DFT results

Calculations on BaScZn2Ge2 (space group P-3m1, #164) with DFT-PBEsol yield a volume of 21.3 Å^3/atom.

With DFT-PBEsol, we obtain for WCr2 (space group Fd-3m, #227) (remark: without LO-TO splitting) an ω_max(Γ) of 442 cm-1.

With DFT-r2SCAN, we obtain for BaAlGaB2O7 (space group R3, #146) (+1.2% uniaxial strain along [11-20]) a unit-cell parameter c of 24.81 angstrom, a theoretical density of 3.341 g/cm3, an average nearest-neighbor distance ⟨d_NN⟩ of 1.565 angstrom, a shortest Ga–neighbor distance in the first coordination shell of 1.748 angstrom, a maximum distance from Ga to its first-shell neighbors of 1.868 angstrom and an average transverse strain of -0.630 %.

With HSE06+D3(BJ), we obtain for Y4O4I3Br (space group Cm) a harmonic mean of the directional hole effective masses of 0.585 m₀ and an YOBr–YOI mixing energy (R-3m endmembers as reference) of 1.541 meV/atom.

With DFT-r2SCAN, we obtain for Hf5Ni (space group P4/mmm, #123) (remark: without LO-TO splitting) an ω_max(Γ) of 147 cm-1.

Calculations on Fe2CuAl3 (space group P4/mmm) (+1.5% uniaxial strain along [110], other dimensions held) with PET-OMat-S (machine-learned potential) yield an energy difference ΔE with respect to the unstrained lattice of 2.457 meV/atom and an applied uniaxial stress (σ > 0 for tension) of 4.216 GPa.

With rigid-ion Morse (force field), we obtain for LiNbO3-type ZnSnO3 a volume of 11.0 Å^3/atom.

With DFT-PBEsol, we obtain for Pb5S4Se (space group I4/mmm, #139) a softest optical mode frequency at q = 0 (negative if unstable) of 25.85 cm-1.

Calculations on Rb2CaCl2Br2 (space group I4/mmm, #139) with DFT (LDA) yield a calculated bandgap of 4.11 eV.

Calculations on SnGe5S2Te4 (space group Cm, #8) with DFT-r2SCAN yield a shortest Te–neighbor distance in the first coordination shell of 2.764 angstrom and a maximum distance from Te to its first-shell neighbors of 3.425 angstrom.

Calculations on Hf2PtSe3STe2 (space group Cm, #8) with rVV10 yield a Hf2PtSe4Te2–Hf2PtS4Te2 mixing energy (Cm endmembers as reference) of 11.71 meV/atom.

Calculations on GaAl3N3P (space group Cm, #8) with DFT-PBEsol yield a K_0 of 144 GPa.